Compound; System; Functional; Remark; Binding energy E_b of the oxygen 1s level with respect to the vacuum level of the surface without adsorbates (calibrated to one measured line) [eV]; O 1s relative binding energy (substrate line set to zero) [eV]; O 1s CLS in the initial-state approximation, relative to the substrate peak [eV]; Final-state term of ΔE_B(O 1s) relative to the substrate peak [eV]
hydroxylated (001) surface of monoclinic ZrO₂ with 7.5 bridging OH groups per nm²; "surface O atom (bonded to 2 Zr, and to Hf of the adsorbate; 0.2 Å below the adsorbate-free surface's top heavy atom; O-Zr 2.05 to 2.13 Å, O-adsorbate Hf 2.04 Å; one of 2 alike) beside the adsorbed product of the step O-H* + O-Hf(C5H5)(NMe2)2* → (O)2Hf(C5H5)(NMe2)* + HNMe2 (earlier: HfCp(NMe2)3 binds at O-H and loses NMe2 as HNMe2), areal coverage of 0.93 per square nanometer"; r2SCAN ΔSCF on r2SCAN+rVV10 geometries; "its lab check passed, but had no case like this; the product may have lower forms"; 534.79; -0.23; -0.35; 0.12